Computed values

With DFT-PBE, we obtain for a WC-type niobium mononitride(11-20) slab (slab thickness = 4.4 Å) an E_surf of 2.90 J m⁻².

Calculations on an ε-iron monosilicide(001) slab (slab thickness = 6.7 Å) with PET-OMat-S (machine-learned potential) yield an E_surf of 2.20 J m⁻².

With MACE-MPA-0 (machine-learned potential), we obtain for the (10-10) surface of WN (P63mc) (5.0 Å film) an E_surf of 1.64 J m⁻².

Calculations on a CrB-type nickel monoboride(001) slab (slab thickness = 5.9 Å) with DFT (LDA) (remark: doubtful: it includes the strain energy of another functional's geometry) yield an E_surf of 3.00 J m⁻².

Calculations on a Cd2MgTe3(11-20) slab (P3m1, no. 156) (slab thickness = 9.3 Å) with DFT (LDA) (remark: doubtful: it includes the strain energy of another functional's geometry) yield an E_surf of 0.38 J m⁻².

Calculations on a ZrInCN(110) slab (P4/mmm, no. 123) (slab thickness = 9.3 Å) with DFT (LDA) (remark: doubtful: it includes the strain energy of another functional's geometry) yield an E_surf of 1.15 J m⁻².

With rigid-ion Morse (force field), we obtain for a pseudobrookite magnesium dititanate(001) slab (slab thickness = 5.1 Å) an E_surf of 1.44 J m⁻².

Calculations on a WC-type molybdenum mononitride(11-20) slab (slab thickness = 5.7 Å) with DFT (r2SCAN) (remark: doubtful: it includes the strain energy of another functional's geometry) yield an E_surf of 2.04 J m⁻².

Calculations on a NbTa2Si6(001) slab (C222, no. 21) (slab thickness = 6.6 Å) with DFT-PBEsol yield an E_surf of 2.63 J m⁻².

Calculations on a Sn2ZnPt(10-10) slab (P-3m1, no. 164) (slab thickness = 7.6 Å) with DFT-PBEsol (remark: doubtful: it includes the strain energy of another functional's geometry) yield an E_surf of 0.83 J m⁻².

Calculations on a Ga3PAs2(10-10) slab (P6_3mc, no. 186) (slab thickness = 3.4 Å) with PBE+D3 (remark: doubtful: it includes the strain energy of another functional's geometry) yield an E_surf of 0.64 J m⁻².

With DFT-PBEsol, we obtain for the (001) surface of MgTa2O6 (P42/mnm) (13.8 Å film) an E_surf of 2.27 J m⁻².

Calculations on the (11-20) surface of YSeH (P-6m2) (3.8 Å film) with DFT-PBE (remark: doubtful: it includes the strain energy of another functional's geometry) yield an E_surf of 0.78 J m⁻².

Calculations on a Cu2AuTi(110) slab (P4/mmm, no. 123) (slab thickness = 8.9 Å) with BLYP (remark: doubtful: it includes the strain energy of another functional's geometry) yield an E_surf of 1.02 J m⁻².

With DFT-PBEsol, we obtain for an IrNbSi(001) slab (Pnma, no. 62) (slab thickness = 10.9 Å) an E_surf of 3.13 J m⁻².

Calculations on an ordered Cd0.5Hg0.5S(100) slab (Pca2_1, no. 29) (slab thickness = 7.2 Å) with DFT-PBE (remark: doubtful: it includes the strain energy of another functional's geometry) yield an E_surf of 0.21 J m⁻².

With RPBE, we obtain for the (100) surface plane of SnO2 (stannic oxide) (P4_2/nmc, no. 137) (slab thickness = 10.8 Å) (remark: doubtful: it includes the strain energy of another functional's geometry) an E_surf of 0.59 J m⁻².

With DFT-PBEsol, we obtain for an Au4Mn(110) slab (I4/m, no. 87) (slab thickness = 13.6 Å) an E_surf of 1.42 J m⁻².

With PET-OMat-S (machine-learned potential), we obtain for the (010) surface plane of Rb2S (rubidium sulphide) (Pnma, no. 62) (slab thickness = 7.6 Å) an E_surf of 0.22 J m⁻².

With PW91, we obtain for the (001) surface of AgReO4 (I41/a) (14.5 Å film) (remark: doubtful: it includes the strain energy of another functional's geometry) an E_surf of 0.21 J m⁻².

With DFT (r2SCAN), we obtain for a monoclinic hafnium dioxide(001) slab (slab thickness = 10.3 Å) (remark: doubtful: it includes the strain energy of another functional's geometry) an E_surf of 1.73 J m⁻².

With SevenNet-l3i5 (machine-learned potential), we obtain for a SnHfO4(010) slab (Cmmm, no. 65) (slab thickness = 10.2 Å) an E_surf of 1.22 J m⁻².

Calculations on a SnRbCsBr6(110) slab (F-43m, no. 216) (slab thickness = 15.7 Å) with PBE+D3(BJ) (remark: doubtful: it includes the strain energy of another functional's geometry) yield an E_surf of 0.21 J m⁻².

Calculations on a Ti4CN3(11-20) slab (R-3m, no. 166) (slab thickness = 6.0 Å) with DFT-PBEsol yield an E_surf of 3.24 J m⁻².

Calculations on a TiP-type HfAs(11-20) slab (slab thickness = 9.4 Å) with MACE-MPA-0 (machine-learned potential) yield an E_surf of 1.35 J m⁻².

Calculations on an ordered Zr0.5Ti0.5O2(100) slab (C2/m, no. 12) (slab thickness = 5.1 Å) with SevenNet-l3i5 (machine-learned potential) yield an E_surf of 1.01 J m⁻².

Calculations on the (001) surface of β-SbO2 (C2/c) (14.3 Å film) with MACE-MPA-0 (machine-learned potential) yield an E_surf of 1.19 J m⁻².

Calculations on a rutile germanium oxide(001) slab (P4_2/mnm, no. 136) (slab thickness = 4.4 Å) with DFT-PBE yield an E_surf of 2.09 J m⁻².

With DFT-PBEsol, we obtain for the (11-20) surface of MnZnO2 (P-6m2) (5.3 Å film) (remark: not the ground state) an E_surf of 0.89 J m⁻².

With PET-OMat-S (machine-learned potential), we obtain for a Si3CGe2(11-20) slab (P3m1, no. 156) (slab thickness = 3.6 Å) an E_surf of 0.53 J m⁻².

With DFT (r2SCAN), we obtain for an Al2Hf6CN(110) slab (C2/m, no. 12) (slab thickness = 12.7 Å) an E_surf of 2.44 J m⁻².

With DFT-PBE, we obtain for a B2 nickel monoaluminide(110) slab (Pm-3m, no. 221) (slab thickness = 16.2 Å) (remark: doubtful: it includes the strain energy of another functional's geometry) an E_surf of 1.53 J m⁻².